First-principles data

optPBE-vdW gives ScAuIn [P-62m, hexagonal] an E_f of -0.64 eV per atom.
r2SCAN predicts that Cr3Rh4 [I4/mmm, tetragonal] has an E_f of 0.11 eV per atom.
TM predicts that CsMgBiBr6 [P-31c] (remark: doubtful: it includes the strain energy of another functional's geometry) has an E_f of -1.44 eV per atom.
HSE06 gives Au7Cu [I4/mmm, tetragonal] an E_f of -0.02 eV per atom.
RPA@r²SCAN gives niobium trialuminide [Pmm2, orthorhombic] an E_f of -0.26 eV per atom. In experiments on NbAl3 (I4/mmm), the formation enthalpy is -28.4 kcal/mol (298 K).
PBEsol gives In2SbSe [R-3m] an E_f of -0.22 eV per atom.
r²SCAN+rVV10 predicts that TiNbSe2Te2 [P3m1, trigonal] has an E_f of -0.90 eV per atom.
rev-vdW-DF2 predicts that Li2MgCdF6 [P4/mmm, tetragonal] has an E_f of -2.67 eV per atom.
r2SCAN predicts that TlAsP2S6 [P21, monoclinic] (remark: doubtful: it includes the strain energy of another functional's geometry) has an E_f of -0.32 eV per atom.
MACE-MPA-0 (machine-learned potential) gives Ta2NiAs [P21/m, monoclinic] an E_f of -0.37 eV per atom.
SevenNet-l3i5 (machine-learned potential) predicts that Ru4NiGe5 [C2/m, monoclinic] has an E_f of -0.20 eV per atom.
PET-OMat-S+D3(BJ) (machine-learned potential) gives CH3Cl [Cmc21, orthorhombic] an E_f of -0.38 eV per atom.